Computed values

[r2SCAN meta-GGA] NiZrGe [Pnma, orthorhombic]: Zr 4d partial density of states at the Fermi level per eV per Zr atom = 0.24, Ni 3d partial density of states at the Fermi level per eV per Ni atom = 0.20, Ge 4s partial density of states at the Fermi level per eV per Ge atom = 0.002, Ge 4p partial density of states at the Fermi level per eV per Ge atom = 0.054
[r2SCAN meta-GGA] Sc2ZnGa2 [P4/mbm]: Sc 3d partial density of states at the Fermi level per eV per Sc atom = 0.68, Zn 3d partial density of states at the Fermi level per eV per Zn atom = 0.015, Ga 4s partial density of states at the Fermi level per eV per Ga atom = 0.025, Ga 4p partial density of states at the Fermi level per eV per Ga atom = 0.26
[r2SCAN meta-GGA] AlZn4Sr5 [P4/mmm, tetragonal]: Sr 4d partial density of states at the Fermi level per eV per Sr atom = 0.70, Zn 3d partial density of states at the Fermi level per eV per Zn atom = 0.004, Al 3p partial density of states at the Fermi level per eV per Al atom = 0.72
[r2SCAN meta-GGA] Ag5Sc4Ca [P4/mmm, tetragonal]: Ca 3d partial density of states at the Fermi level per eV per Ca atom = 0.53, Sc 3d partial density of states at the Fermi level per eV per Sc atom = 0.93, Ag 4d partial density of states at the Fermi level per eV per Ag atom = 0.056
[r2SCAN meta-GGA] Ga3Cu4PdCa2 [P-4m2, tetragonal]: Ca 3d partial density of states at the Fermi level per eV per Ca atom = 0.37, Pd 4d partial density of states at the Fermi level per eV per Pd atom = 0.24, Cu 3d partial density of states at the Fermi level per eV per Cu atom = 0.12, Ga 4s partial density of states at the Fermi level per eV per Ga atom = 0.073, Ga 4p partial density of states at the Fermi level per eV per Ga atom = 0.65
[r2SCAN meta-GGA] RhMnCrSi [F-43m, cubic]: Cr 3d partial density of states at the Fermi level per eV per Cr atom = 0.96, Mn 3d partial density of states at the Fermi level per eV per Mn atom = 0.047, Rh 4d partial density of states at the Fermi level per eV per Rh atom = 0.34, Si 3p partial density of states at the Fermi level per eV per Si atom = 0.094
[r2SCAN meta-GGA] Co2Sc6Ge [Immm, orthorhombic]: Sc 3d partial density of states at the Fermi level per eV per Sc atom = 0.47, Co 3d partial density of states at the Fermi level per eV per Co atom = 0.26, Ge 4s partial density of states at the Fermi level per eV per Ge atom = 0.009, Ge 4p partial density of states at the Fermi level per eV per Ge atom = 0.046
[r2SCAN meta-GGA] TbRuGa3 [Pm-3m]: Tb 5d partial density of states at the Fermi level per eV per Tb atom = 0.34, Ru 4d partial density of states at the Fermi level per eV per Ru atom = 0.67, Ga 4s partial density of states at the Fermi level per eV per Ga atom = 0.038, Ga 4p partial density of states at the Fermi level per eV per Ga atom = 0.18
[r2SCAN meta-GGA] In3Ir2La3 [P-62m, hexagonal]: La 5d partial density of states at the Fermi level per eV per La atom = 0.61, La 4f partial density of states at the Fermi level per eV per La atom = 0.11, Ir 5d partial density of states at the Fermi level per eV per Ir atom = 0.44, In 5s partial density of states at the Fermi level per eV per In atom = 0.051, In 5p partial density of states at the Fermi level per eV per In atom = 0.70
[r2SCAN meta-GGA] Mn [C2/m]: Mn 3d partial density of states at the Fermi level per eV per Mn atom = 0.48
[r2SCAN meta-GGA] RhCo2FeN [P4/mmm, tetragonal]: Fe 3d partial density of states at the Fermi level per eV per Fe atom = 0.42, Co 3d partial density of states at the Fermi level per eV per Co atom = 0.79, Rh 4d partial density of states at the Fermi level per eV per Rh atom = 0.75, N 2p partial density of states at the Fermi level per eV per N atom = 0.15
[r2SCAN meta-GGA] Sn2Cu9Y [P4/mbm, tetragonal]: Y 4d partial density of states at the Fermi level per eV per Y atom = 0.47, Cu 3d partial density of states at the Fermi level per eV per Cu atom = 0.065, Sn 5s partial density of states at the Fermi level per eV per Sn atom = 0.025, Sn 5p partial density of states at the Fermi level per eV per Sn atom = 0.27